DFT results

Task: estimate the r2SCAN result for substitutional B on the Ga site adjacent to a N vacancy (BGa–VN) in wurtzite gallium nitride in P6$_{3}$mc, hexagonal (charge +3, Cs symmetry, local vibrational mode: the highest of 9).
Answer: harmonic vibrational frequency shift on substituting ¹⁰B for the defect's ¹¹B 31.5 cm⁻¹